First-principles data

Calculations on the ZnO(11-20)/InVO4(011) interface with r2SCAN+rVV10 yield a W_sep of 0.96 J/m^2, a shortest interfacial contact distance of 2.00 Å and an interfacial dipole of -0.75 eV.
With r2SCAN+rVV10, we obtain for the GeF2(100)/CaCO3(10-14) interface a W_sep of 0.55 J/m^2, a shortest interfacial contact distance of 2.02 Å and an interfacial dipole of 0.07 eV.
With r2SCAN+rVV10, we obtain for the PbSe(111)/Ag3AsS4(010) interface a W_sep of 0.29 J/m^2, a shortest interfacial contact distance of 2.96 Å and an interfacial dipole of -0.56 eV.
Calculations on the LaBO3(101)/tetragonal HfO2(001) interface with r2SCAN+rVV10 yield a W_sep of 1.59 J/m^2, a shortest interfacial contact distance of 1.54 Å and an interfacial dipole of -1.54 eV.
Calculations on the MgSe(100)/Mg3NF3(100) interface with r2SCAN+rVV10 yield a W_sep of 0.47 J/m^2, a shortest interfacial contact distance of 2.13 Å and an interfacial dipole of 0.70 eV.
With r2SCAN+rVV10, we obtain for the ZnO(11-20)/LaYO3(110) interface a W_sep of 1.62 J/m^2, a shortest interfacial contact distance of 1.91 Å and an interfacial dipole of 1.84 eV.
Calculations on Pm-3m PdCu3(111) on P63/mmc Ru(0001) with r2SCAN+rVV10 yield a W_sep of 4.40 J/m^2, a shortest interfacial contact distance of 2.64 Å and a junction contact potential of -0.30 eV.
With r2SCAN+rVV10, we obtain for the Mo(110)/MnPt(110) interface a W_sep of 4.75 J/m^2, a shortest interfacial contact distance of 2.68 Å and a junction contact potential of 0.06 eV.